Compound & Symmetry & System & Method & Remark & Work function Φ [eV] \\
\hline
LaRh4Sn6 & I-42m & (001) surface, 14.4 Å film & PBEsol & - & 4.67 \\
tetragonal Ti$_2$NiZn$_5$(100) & I4/mmm, No. 139 & film 5.7 angstroms in thickness & r2SCAN & - & 4.27 \\
orthorhombic Pd$_4$BiAs$_3$(100) & Imm2, No. 44 & film 9.7 angstroms in thickness & r2SCAN+SOC & - & 4.73 \\
tetragonal SrIrPdGa$_2$(100) & P4/nmm, No. 129 & film 4.3 angstroms in thickness & LDA & - & 2.91 \\
Mo5Al3 & I4/mcm & (001) surface, 11.1 Å film & HSE06 & - & 4.42 \\
tetragonal ordered PdGe$_{0.5}$Si$_{0.5}$(110) & P4mm, No. 99 & film 4.8 angstroms in thickness & HISS & - & 4.85 \\
monoclinic K$_2$VBr$_6$(110) & C2/m, No. 12 & film 11.7 angstroms in thickness & WC & - & 5.57 \\
MgHf$_2$Ni$_2$ & - & slab model of the (100) surface, approximately 7 Å thick, indexed in the ordered unit cell, with Ti on the outermost Hf sites & PBEsol & - & 4.03 \\
rhombohedral Zr$_3$C(11-20) & R-3m, No. 166 & film 4.9 angstroms in thickness & HSE06 & - & 3.15 \\
monoclinic PdNi$_3$(010) & C2/m, No. 12 & film 7.7 angstroms in thickness & r2SCAN & - & 4.30 \\
tetragonal SrRuSi$_3$(100) & I4mm, No. 107 & film 4.2 angstroms in thickness & PBEsol & - & 3.75 \\
orthorhombic La$_3$Bi$_7$(100) & Cmmm, No. 65 & film 9.7 angstroms in thickness & HSE06 & - & 4.06 \\
monoclinic LaCu$_3$P$_2$(100) & C2/m, No. 12 & film 19.8 angstroms in thickness & HSE06 & - & 3.45 \\
La4AgAl & P4/mmm & (110) surface, 5.4 Å film & r2SCAN+rVV10 & - & 3.18 \\
tetragonal Pt$_7$AlGe$_2$(100) & I4/mmm, No. 139 & film 4.0 angstroms in thickness & HSE06 & - & 5.00 \\
Ag7Cu2 & P-1 & (100) surface, 9.6 Å film & PBEsol & doubtful: a label or description may not fit the structure that was computed & 4.23 \\